K3NaBr4 (space group Cmmm) by r2SCAN+rVV10 → m_h* along c 3.0 m_0, hole effective mass along a 3.0 m_0, hole mass along the b-axis 3.1 m_0
orthorhombic SrPb2CdF8 (space group Pmmm, no. 47) by r2SCAN → hole mass along the b-axis 1.8 m_0, m_h* along c 3.8 m_0, hole effective mass along a 5.2 m_0
hexagonal SrCeAs2 (space group P63/mmc, no. 194) by r2SCAN+rVV10 → ab-plane hole mass 3.0 m_0, m_h* along c 0.65 m_0
monoclinic C14H10Cl4 (space group P21, no. 4) by r2SCAN+rVV10 → m_h at 2° to [100] 2.0 m_0, hole mass along the b-axis 8.7 m_0, hole effective mass at 2° from the normal to the ab plane 30 m_0
eveite Mn2(AsO4)(OH) by r2SCAN+U → hole mass along the b-axis 4.0 m_0, m_h* along c 7.7 m_0, hole effective mass along a 16 m_0
KTlGeS3 (space group C2/m) by r2SCAN+rVV10 → hole mass along the b-axis 0.51 m_0, hole effective mass along a direction 2° from [10−1] 2.0 m_0, hole effective mass at 22° from the normal to the ab plane 4.4 m_0
tetragonal SrRh2F11 (space group I4/mcm, no. 140) by r2SCAN → ab-plane hole mass 6.0 m_0
InI2F (space group Immm) by r2SCAN+rVV10 → hole mass along the b-axis 0.57 m_0, m_h* along c 3.0 m_0, hole effective mass along a 7.5 m_0
monoclinic Na3Ca2PuO6 (space group C2/m, no. 12) by r2SCAN → hole mass along the b-axis 15 m_0, hole effective mass at 16° from the normal to the bc plane 21 m_0
orthorhombic CoTe2O5 (space group Pbcn, no. 60) by r2SCAN+U → m_h* along c 0.41 m_0, hole mass along the b-axis 1.1 m_0, hole effective mass along a 1.2 m_0
rhombohedral RbSeF6 (space group R-3m, no. 166) by r2SCAN → ab-plane hole mass 25 m_0
monoclinic MnP4O12 (space group P21, no. 4) by r2SCAN+U → hole mass along the b-axis 14 m_0, m_h at 4° to [100] 38 m_0
rhombohedral Na6MoBr12 (space group R-3, no. 148) by r2SCAN+rVV10 → ab-plane hole mass 4.8 m_0, m_h* along c 2.1 m_0
trigonal PbUZrO6 (space group P-31c, no. 163) by r2SCAN → ab-plane hole mass 2.4 m_0, m_h* along c 0.65 m_0
monoclinic Rb2Ga2O(BO3)2 (space group P21/c, no. 14) by r2SCAN → m_h at 22° to [100] 15 m_0, hole mass along the b-axis 24 m_0, hole effective mass along a direction 4° from [101] 25 m_0
orthorhombic CaAu2GeS4 (space group I222, no. 23) by r2SCAN+rVV10 → hole mass along the b-axis 0.37 m_0, m_h* along c 0.48 m_0, hole effective mass along a 1.7 m_0
trigonal ordered W0.25Mo0.75TeSe (space group P3m1, no. 156) by r2SCAN+rVV10 → ab-plane hole mass 0.93 m_0
orthorhombic MgB4O7 (space group Cmcm, no. 63) by r2SCAN → hole mass along the b-axis 1.1 m_0, m_h* along c 2.4 m_0, hole effective mass along a 2.9 m_0
monoclinic SrY2Te4 (space group P2/m, no. 10) by r2SCAN+rVV10 → hole effective mass along a 0.28 m_0, hole mass along the b-axis 0.53 m_0, m_h* (⊥ ab plane) 1.5 m_0
monoclinic Cs2ThTe3 (space group C2/m, no. 12) by r2SCAN+rVV10 → hole effective mass along a direction 15° from [10−1] 1.3 m_0, hole mass along the b-axis 2.2 m_0, hole effective mass along a direction 10° from [101] 4.2 m_0
tetragonal ZnSeO4 (space group I-4, no. 82) by r2SCAN → ab-plane hole mass 6.1 m_0, m_h* along c 7.0 m_0
rhombohedral KTc(SO4)2 (space group R-3, no. 148) by r2SCAN → ab-plane hole mass 8.0 m_0
RhS2O6F2 (space group P-1) by r2SCAN+rVV10 → hole effective mass along a direction 8° from [110] 4.2 m_0, hole effective mass along a direction 10° from [1−10] 7.1 m_0
triclinic ScPSe3S (space group P-1, no. 2) by r2SCAN+rVV10 → hole effective mass at 5° from the b axis 0.58 m_0, hole effective mass at 6° from the c axis 2.1 m_0, hole effective mass at 6° from the normal to the bc plane 5.3 m_0